Compound & Case & Functional & Remark & Result \\
\hline
Mo(NtBu)2(NMe2)2 adsorbed on hydroxylated monoclinic ZrO2(-111), with 4.5 bridging OH per nm² & molecularly adsorbed at 0.56 per nm² & RPBE-D3//r²SCAN+rVV10 & not checked against measurements; a bond of the surface opens & E_ads (negative for stable adsorption) -1.85 eV \\
oxygen atom adsorbed on the clean (110) facet of GaP & coverage of 0.80 nm⁻² & RPBE-D3//r²SCAN+rVV10 & the same calculation in r2SCAN+rVV10 missed its lab check; a bond of the surface opens & E_ads (negative for stable adsorption) -4.48 eV; adsorption energy with respect to 1/2 O₂(g) -1.58 eV \\